Calculated properties

Within r²SCAN, ordered Ag₂In₀.₅Ga₀.₅ [Cmcm, no. 63] (-1.5% equibiaxial strain in (100), other strain components zero) is found to have a near-Fermi-level density of states (DOS, window half-width ≈ 0.4 eV) of 0.216 states/eV per atom, an E_strained − E_unstrained of 5.507 meV/atom and a mean in-plane stress (negative in compression) of -3.440 GPa.
AgAuBa₄N₂Rh₂ [P4/mmm, no. 123] (P4/mmm atomic arrangement with 0% mixed pairs) was studied in PBEsol, where its near-Fermi-level density of states (DOS, window half-width ≈ 0.4 eV) equals 0.406 states/eV per atom and its energy relative to the ordered I4/mmm structure equals -1.224 meV/atom.
Within r²SCAN, the silver bismuth antimonide Ag₈Bi₂Sb [C2/m, no. 12] (cell parameters taken from Ag₈Sn₂Sb) is found to have a near-Fermi-level density of states (DOS, window half-width ≈ 0.4 eV) of 0.266 states/eV per atom.
ordered NiGe₁.₅Si₀.₅ [Aem2, no. 39] (P = 3 GPa) was studied in v2-sregTM, where its near-Fermi-level density of states (DOS, window half-width ≈ 0.4 eV) equals 0.351 states/eV per atom.